{"formula": "GaAs", "case": "Ti_i, net charge: +1, number of unpaired electrons: 3", "xc": "HSE06 (partly with r2SCAN force constants) + T-matrix", "remark": "not checked against measurements; the defect's scattering is probably a little low; a charged defect's resonance can depend on the cell's size; leaves out scattering by the defect's spin or reorientation", "lowest resonant phonon-scattering frequency, sharp or broad, from the scattering phase shifts [THz]": 3.7}
{"formula": "Zn substituting for Cu at the Σ5 (310)[001] symmetric tilt grain boundary in fcc Cu", "case": "one Zn atom per 0.20 nm² of boundary, pulled along its normal at 0 K with the lateral lattice held, 40-site bicrystal 3.6 Å across at its narrowest with boundaries 12 Å apart, strain counted from the clean bicrystal's length, tension positive", "xc": "r²SCAN", "normal stress at 0% elongation [GPa]": -0.6, "normal stress at 3% elongation [GPa]": 4.7, "normal stress at 6% elongation [GPa]": 8.8, "normal stress at 9% elongation [GPa]": 12.5, "normal stress at 12% elongation [GPa]": 15.4, "normal stress at 15% elongation [GPa]": 16.7}
{"formula": "TaB2", "sg": "P6/mmm, No. 191", "case": "Re_i migration", "xc": "RPBE on r2SCAN geometries", "remark": "not checked against measurements", "activation energy for migration within the (001) plane [eV]": 3.04, "upper bound on the barrier to 3D long-range migration, E_m [eV]": 4.34, "dissolution energy of Re at the rate-limiting saddle point (reference: bulk rhenium) [eV]": 10.93, "relative energy of the true interstitial configuration, referenced to the most stable configuration with the atom on a host site [eV]": 2.24, "E_m for the direct interstitial mechanism, solute never residing on a host site [eV]": 1.67}
{"formula": "amorphous Ga-Zn oxide (Ga:Zn = 2:1)", "case": "O atom (bonded to 2 Ga and 1 Zn; 2.96 Å from the defect) at an O vacancy holding one H (charge +1; as H on metal; the missing O was bonded to 2 Ga and 1 Zn; nearest metals Zn at 1.7 Å, Ga at 1.8 Å, Ga at 3.1 Å, Ga at 3.3 Å and Ga at 3.3 Å)", "xc": "r²SCAN", "remark": "not checked against measurements; a learned potential made the glass; without the cell's charged background, about 0.2 eV higher per unit of positive charge; with the core hole its sign may differ", "initial-state contribution to the O 1s binding energy shift from the average over O atoms in the defect-free film [eV]": 0.48, "O 1s binding energy shift in the initial-state approximation, relative to the same atom without the defect [eV]": -0.09}
{"formula": "amorphous oxide of In and Zn in the atomic ratio 1:1", "case": "Zn atom (bonded to 3 O; to 4 O without the defect; 2.56 Å from the defect) at interstitial H (charge +1; as a hydroxyl; nearest metals In at 2.6 Å, Zn at 2.6 Å, In at 2.6 Å, In at 2.7 Å and In at 3.2 Å)", "xc": "LAK on r2SCAN geometries", "remark": "such values missed their lab check; a learned potential made the glass", "nuclear quadrupole coupling constant C_Q of ⁶⁷Zn [MHz]": 58.0}
{"formula": "amorphous oxide of Ga and Zn in the atomic ratio 5:1", "case": "Zn atom (with a share of the trapped electrons; neighbours O at 1.95, 2.05 and 2.06 Å; nearest metal Ga at 2.46 Å; 4.11 Å from the defect) at interstitial H (charge -1; as a hydroxyl; nearest metals Ga at 2.4 Å, Ga at 2.5 Å, Zn at 2.8 Å, Ga at 2.9 Å and Ga at 3.0 Å)", "xc": "HSE06 on r2SCAN geometries", "remark": "such values missed their lab check; a learned potential made the glass; metals trap two of the electrons; includes a lasting rearrangement of the glass; the sign means little, as η is near 1", "nuclear quadrupole coupling constant C_Q of ⁶⁷Zn [MHz]": 19.7, "η_Q": 0.94}
{"formula": "wurtzite AlN", "sg": "P63mc", "case": "vanadium (V, which isn't a vacancy) on Al's site, net spin 2 μB at charge 0 and 3 μB at charge -1", "xc": "r²SCAN", "remark": "such energies were too low in their lab check", "vertical excitation energy from the defect level to the CBM, initial charge state -1 [eV]": 1.46, "vertical luminescence energy for valence-band hole capture, initial defect charge -1 [eV]": 3.45, "vertical optical ionization energy, hole to the valence band, initial charge state 0 [eV]": 4.89}
{"formula": "monoclinic ZrO2", "sg": "P21/c", "case": "C on O's site next to Sr on Zr's site, charge +1, spin 1/2, on the O site with 3 Zr at a mean 2.09 Å, about C1 symmetry, nucleus: O with 4 Zr at 2.09 to 2.35 Å, 2.58 Å from the atom with the most spin", "xc": "HSE", "remark": "this charge is never the stable one", "¹⁷O principal hyperfine coupling constant (smallest in magnitude) [MHz]": -0.65, "principal component of A(¹⁷O) with the second-largest magnitude [MHz]": -0.77, "¹⁷O A-tensor eigenvalue of largest magnitude [MHz]": -7.87, "core correction A_1c to the ¹⁷O Fermi-contact hyperfine coupling [MHz]": 1.50}
{"formula": "Al3Ni2", "sg": "P-3m1, No. 164", "case": "Cr diffusing by the vacancy mechanism, Al-site species + V_Al pair, chemical-potential range cut off by elemental precipitation or spontaneous vacancies, stability against other compounds not imposed", "xc": "RPBE on r2SCAN geometries", "remark": "the same calculation in r2SCAN missed its lab check; an upper bound; diffusion in real samples may be far faster", "Q with thermal equilibrium vacancies (Ni-rich limit) [eV]": 2.36, "Q with thermal equilibrium vacancies (Al-rich limit) [eV]": 3.35}
{"formula": "NiSi", "sg": "Pnma", "case": "H-O pair (interstitial H and O off-centre on a vacant Ni site), MnP type structure, 96-site supercell, 4.38 Å apart, sharing no host neighbours, H beside 3 Ni and 2 Si, O beside 3 Si", "xc": "r²SCAN", "remark": "not checked against measurements; may include binding to the vacancy beside O", "binding energy of the complex (positive if association is favoured) [eV]": 0.027}
{"formula": "amorphous oxide of In and Zn in the atomic ratio 1:3", "case": "Zn atom (bonded to 4 O at 1.97 to 2.00 Å), quenched sample no. 6, free of defects", "xc": "LAK on r2SCAN geometries", "remark": "such values missed their lab check; a learned potential made the glass", "nuclear quadrupole coupling constant C_Q of ⁶⁷Zn [MHz]": 14.9}
{"formula": "(111) surface of CdF2", "case": "reaction Cd* + F* + HBr(g) → CdBr* + HF(g) at a top Cd atom (originally bonded to 7 F), periodic surface cell, 1.50 nm² in area", "xc": "rev-vdW-DF2//r2SCAN+rVV10", "remark": "not checked against measurements", "reaction energy of the ligand uptake step [eV]": -0.98}
{"formula": "fully OH-covered Si-face 4H-SiC(0001) surface (one OH on each surface Si)", "case": "band of the Si-O stretch of OH bonded to Si (the lower in wavenumber of 2 such; 11 modes per cell), computational cell 1.0 nm² in area", "xc": "GGA-PBEsol", "remark": "not checked against measurements; an idealized termination", "out-of-plane IR intensity per cell [km/mol]": 0.0}
{"formula": "SiO2(101) (α-cristobalite, 4.9 single silanols/nm²)", "case": "reaction O-H* + Ti(C5Me5)(OMe)3 → O-Ti(OMe)3* + C5Me5H (first ligand exchange), simulation box cross-sectional area: 1.63 nm2", "xc": "r2SCAN+rVV10", "saddle-point distance R(H···C) of the bond formed in the reaction [Å]": 1.28, "saddle-point distance R(Ti···O) of the bond formed in the reaction [Å]": 2.12, "saddle-point distance R(O···H) of the bond broken in the reaction [Å]": 1.37, "Ti-C distance at the transition state (a bond that the reaction breaks, shortest of 5) [Å]": 2.52, "Ti-C distance at the transition state (a bond that the reaction breaks, longest of 5) [Å]": 2.56, "TS imaginary frequency (lower bound) [cm⁻¹]": 577}
{"formula": "W2C", "sg": "P-31m, No. 162", "case": "vanadium diffusing by the vacancy mechanism, occupying the W lattice site, associated with a missing W atom", "xc": "RPBE on r2SCAN geometries", "remark": "the same calculation in r2SCAN missed its lab check", "diffusion activation energy at constant vacancy concentration [eV]": 2.57}
{"formula": "isolated slab with 8 metal-atom layers built from bulk P21/c HfO2 in the (101) orientation", "case": "H2O coverage of 3 per 41 Å² on each side", "xc": "one-shot HSE06 on r2SCAN+rVV10 orbitals and geometries", "remark": "not checked against measurements", "formation energy relative to monoclinic P21/c bulk and gas-phase H2O at 0 K [meV per cation]": 13.8}